1. sinoite (disilicon dinitride oxide), (100) plane strained biaxially by +1%: MACE-MPA-0 (machine-learned potential) energy relative to the unstrained cell 2.128 meV/atom, mean in-plane stress, positive in tension 2.792 GPa
2. orthorhombic ordered Sn<sub>0.5</sub>Ge<sub>0.1</sub>Si<sub>0.4</sub> (Imm2), (001) plane strained biaxially by -1%: PET-OMat-S (machine-learned potential) energy relative to the unstrained cell 1.637 meV/atom, mean in-plane stress, positive in tension -0.930 GPa
3. cubic lanthanum aluminum oxide, (111) plane strained biaxially by +4.5%: GGA-PBE energy relative to the unstrained cell 55.07 meV/atom, mean in-plane stress, positive in tension 16.47 GPa
4. thenardite (Na2SO4) (Fddd), -1.5% biaxial strain in the (001) plane: MACE-MPA-0+D3(BJ) (machine-learned potential) energy relative to the unstrained cell 1.842 meV/atom, mean in-plane stress, positive in tension -1.628 GPa
5. In4PAs2Sb (R3m), +3% biaxial strain in the (0001) plane: GGA-PBEsol energy relative to the unstrained cell 16.56 meV/atom, mean in-plane stress, positive in tension 2.897 GPa
6. monoclinic NiRuSi<sub>2</sub> (P2<sub>1</sub>), (100) in-plane biaxial strain of +1.6%, no out-of-plane cell relaxation: GGA-PBE energy relative to the unstrained cell 8.995 meV/atom, mean in-plane stress, positive in tension 6.982 GPa
7. NbS<sub>8</sub>Sn<sub>3</sub>, 2D sheet, biaxially strained in plane by -0.5%: CHGNet 0.3.0 (machine-learned potential) energy relative to the unstrained cell 0.273 meV/atom, mean in-plane stress, positive in tension -0.251 N/m
8. monoclinic scandium orthoaluminate (C2/m), (001) plane strained biaxially by -0.75%: GGA-PBE energy relative to the unstrained cell 1.250 meV/atom, mean in-plane stress, positive in tension -2.451 GPa
9. tetragonal barium manganese arsenide (I4/mmm), (110) plane strained biaxially by +1%: SevenNet-0 (machine-learned potential) energy relative to the unstrained cell 1.080 meV/atom, mean in-plane stress, positive in tension 0.804 GPa
10. Ga5AsSb4 (Imm2), +1.5% uniaxial strain along [100], other dimensions held: MACE-MPA-0 (machine-learned potential) energy relative to the unstrained cell 1.758 meV/atom, uniaxial stress, positive in tension 1.299 GPa
11. NaYBi6 (P4/mmm), +1.5% uniaxial strain along [001]: PET-OMAD-S (machine-learned potential) energy relative to the unstrained cell 0.426 meV/atom, uniaxial stress, positive in tension 0.316 GPa
12. trigonal ordered Mg<sub>0.5</sub>Zn<sub>0.5</sub>Se (P3m1), +0.75% strain applied along the [0001] axis: GGA-PBEsol energy relative to the unstrained cell 0.295 meV/atom, uniaxial stress, positive in tension 0.561 GPa
13. rhombohedral Co<sub>8</sub>Cu<sub>2</sub>TaTi (R3m), -2% strain applied along the [0001] axis: MACE-MPA-0 (machine-learned potential) energy relative to the unstrained cell 3.732 meV/atom, uniaxial stress, positive in tension -4.968 GPa
14. orthorhombic HfO<sub>4</sub>V (Pmc2<sub>1</sub>), uniaxial ε_[001] = +1%, ε<sub>⊥</sub> = 0: MACE-MPA-0 (machine-learned potential) energy relative to the unstrained cell 0.969 meV/atom, uniaxial stress, positive in tension 1.639 GPa
15. monoclinic ordered Nb<sub>0.5</sub>Ta<sub>0.5</sub>W (P2/m), (001) plane strained biaxially by -2.4%: GGA-PBE (remark: doubtful) energy relative to the unstrained cell 18.84 meV/atom
16. rhombohedral ClHNa<sub>2</sub> (R-3m), (0001) plane strained biaxially by -0.8%: MACE-MPA-0 (machine-learned potential) energy relative to the unstrained cell 0.430 meV/atom, mean in-plane stress, positive in tension -0.476 GPa